Calculated properties

Calculations on non-crystalline Ge–Te–S (34 at.% Ge, 26 at.% Te and 40 at.% S) with r2SCAN+rVV10 (remark: a learned potential made the glass) yield a density of 3.946 g/cm³, a Young's modulus of 19.1 GPa, a mean coordination of 2.69, a mean bond length of 2.402 Å and a formation energy of -0.149 eV/atom.

With r²SCAN, we obtain for amorphous Si54B36P10 oxide (remark: a learned potential made the glass) a static dielectric constant of 3.71.

Calculations on non-crystalline Ge–Sb–Se (21 at.% Ge, 25 at.% Sb and 54 at.% Se) with r2SCAN+rVV10 (remark: a learned potential made the glass) yield a density of 4.972 g/cm³, a Young's modulus of 22.5 GPa, a mean coordination of 2.75, a mean bond length of 2.553 Å and a formation energy of -0.149 eV/atom.

With a learned potential, we obtain for non-crystalline Si-La-Al-O-N (cation ratio Si:La:Al = 45:36:19, N/(N+O) = 0.2) a density of 4.253 g/cm³, a number density of 71.33 atoms/nm³ and a mean coordination of the cations of 5.178.

Calculations on non-crystalline Ga–Ge–As–S (11 at.% Ga, 18 at.% Ge, 27 at.% As and 44 at.% S) with a learned potential yield a density of 3.627 g/cm³, a number density of 39.65 atoms/nm³ and a mean coordination of 2.909.

With r2SCAN+rVV10, we obtain for non-crystalline P–Te–Se (5 at.% P, 13 at.% Te and 82 at.% Se) (remark: a learned potential made the glass) a density of 4.383 g/cm³, a Young's modulus of 12.5 GPa, a mean coordination of 2.09, a mean bond length of 2.413 Å and a formation energy of 0.0864 eV/atom.

Calculations on non-crystalline Al₀.₄₀₅Si₀.₃₄₅Y₀.₁₅Ti₀.₁Ox with HSE (remark: a learned potential made the glass) yield a calculated gap with tail states of 4.80 eV.

With r2SCAN with HSE06's shift, we obtain for amorphous Si91Al9 oxynitride with 70% N (remark: a learned potential made the glass) a calculated Tauc gap of 4.85 eV and a refractive index at 633 nm of 1.900.

With r2SCAN+rVV10, we obtain for amorphous Zn74W16Ge10 oxide (remark: a learned potential made the glass) a density of 5.915 g/cm³, a Young's modulus of 76.3 GPa, a mean coordination of the cations of 4.51, a mean bond length of 1.946 Å and a formation energy of -1.79 eV/atom.

Calculations on amorphous Si64Ca28Mg8 oxynitride with 26% N with r2SCAN with HSE06's shift (remark: a learned potential made the glass) yield a calculated Tauc gap of 5.36 eV and a refractive index at 633 nm of 1.711.

With r²SCAN, we obtain for non-crystalline silicon-boron-nitrogen (30 at.% Si, 15 at.% B and 55 at.% N, 2.854 g/cm3) (remark: a learned potential made the glass) a static dielectric constant of 8.29.

With r²SCAN, we obtain for non-crystalline Ge–As–Te–S (30 at.% Ge, 20 at.% As, 37 at.% Te and 13 at.% S) (remark: a learned potential made the glass) a static dielectric constant of 19.4.

With r2SCAN+rVV10, we obtain for non-crystalline Si–C–N–O (62 at.% Si, 14 at.% C, 18 at.% N and 6 at.% O, 2.230 g/cm3) (remark: a learned potential made the glass) a Young's modulus of 124 GPa, a mean bond length of 2.018 Å, a formation energy of -0.312 eV/atom and a pressure of -5.4 GPa.

With r2SCAN+rVV10, we obtain for non-crystalline Si-Al-Ca-O-N (cation ratio Si:Al:Ca = 69:24:7, N/(N+O) = 0.5) (remark: a learned potential made the glass) a density of 2.869 g/cm³, a Young's modulus of 155 GPa, a mean coordination of the cations of 4.17, a mean bond length of 1.803 Å and a formation energy of -2.04 eV/atom.

Calculations on non-crystalline Al₀.₄₀₅Y₀.₃₆Si₀.₁₆₅Ti₀.₀₇Ox with r²SCAN (remark: a learned potential made the glass) yield a formation energy of -3.347 eV/atom.

Calculations on amorphous Zn52Al36Ga12 oxide with r2SCAN+rVV10 (remark: a learned potential made the glass) yield a density of 4.532 g/cm³, a Young's modulus of 113 GPa, a mean coordination of the cations of 4.28, a mean bond length of 1.899 Å and a formation energy of -2.27 eV/atom.